Simulation summary

According to r²SCAN, Hf$_{2}$CoRhSb$_{2}$ (hafnium cobalt rhodium antimonide) [Pm] has a theoretical direct band gap with SOC of 1.03 eV.